First-principles data

orthorhombic Cs3AgF4 [No. 71] was studied in PBEsol, where its computed max. energy gap near EF equals 2.201 eV and its computed E_gap (HOMO-LUMO) equals 2.201 eV.

Ir at the Ru position in rhombohedral RuTlF6 [No. 148] (1/4 substitution) was studied in r2SCAN+rVV10, where its computed max. energy gap near EF equals 0.555 eV and its computed E_gap (HOMO-LUMO) equals 0.000 eV.

Ga at the Si position (site 2 of 2) in tetragonal ZrTiPt2Si2 [No. 115] (1/8 substitution) was studied in HSE06 (remark: doubtful: the moment doesn't fit the electron count, so bands are partly filled on this k-mesh), where its computed max. energy gap near EF equals 1.374 eV, its computed E_gap (HOMO-LUMO) equals 0.000 eV, its total spin magnetic moment of the cell equals 0.750 Bohr magnetons and its largest single-site spin moment (m_max) equals 0.266 Bohr magnetons.

Within evGW0@r2SCAN, Ca at the Zn position in chalcopyrite zinc silicon diphosphide [No. 122] (1/8 substitution) is found to have a computed max. energy gap near EF of 1.792 eV and a computed E_gap (HOMO-LUMO) of 1.792 eV. Measurements on undoped ZnSiP2 (chalcopyrite, I-42d) find a band gap of 2.07 eV (298 K, pseudodirect, possibly indirect).

A neutral Se vacancy in trigonal NaCrSe2 [No. 164] (36-site supercell) was studied in HSE06 (remark: doubtful), where its computed max. energy gap near EF equals 0.518 eV and its computed E_gap (HOMO-LUMO) equals 0.518 eV.

A neutral Sr vacancy in rhombohedral Sr2TlSbO6 [No. 148] (30-site supercell) was studied in PBEsol, where its computed max. energy gap near EF equals 0.969 eV and its computed E_gap (HOMO-LUMO) equals 0.000 eV.

A neutral H vacancy in Fr2PdH6 [Fm-3m] (36-atom cell) was studied in HISS, where its computed max. energy gap near EF equals 2.179 eV, its computed E_gap (HOMO-LUMO) equals 2.179 eV and its total spin magnetic moment of the cell equals 1 Bohr magnetons.

Within HSE06, Ga at the Se position (site 2 of 2) in triclinic BaSc2Se4O12 [No. 2] (1/8 substitution) is found to have a computed max. energy gap near EF of 4.552 eV, a computed E_gap (HOMO-LUMO) of 1.177 eV, a total spin magnetic moment of the cell of 1 Bohr magnetons and a largest single-site spin moment (m_max) of 0.222 Bohr magnetons.